First-principles data

Ti2PBi (space group P63/mmc), neutral H interstitial, 32-atom cell, from the pure elements by r2SCAN → formation enthalpy 0.81 eV
LiSrAs (space group No. 62) by r2SCAN → E_form -1.21 eV/atom
Sc5Pd4Al, slab cut parallel to the (101) plane, slab thickness ca. 10 Å, Miller indices {510} in the underlying cubic lattice, Rh substitution at the outermost Pd positions by PBEsol → DOS within ~0.2 eV of E_F 0.803 states/eV per atom
LaAg2Al2 (space group P4/nmm), (100) surface, 8.8 Å film by r2SCAN+D3(BJ)-ATM → γ_surf 1.31 J m⁻²
Mo2Pd3, slab cut parallel to the (001) plane, slab thickness ca. 10 Å, Miller indices {100} in the underlying cubic lattice, Ag substitution at the outermost Pd positions by PBEsol → calculated band-gap energy 0.00 eV
MgPtCuIn (space group No. 216), (110) surface plane, film thickness 6.7 Å by r2SCAN → DOS within ~0.2 eV of E_F 0.403 states/eV per atom
CuBiSF2 (space group No. 63), (110) surface plane, film thickness 3.7 Å by HISS+SOC → ionization energy 7.03 eV
Zn2GeO4 (space group No. 141) by EV93 → calculated largest energy gap near the Fermi level 1.879 eV, calculated energy separation between the highest filled and lowest empty states 1.879 eV [experiment: Zn2GeO4 (willemite, R-3): band gap 4.6 eV]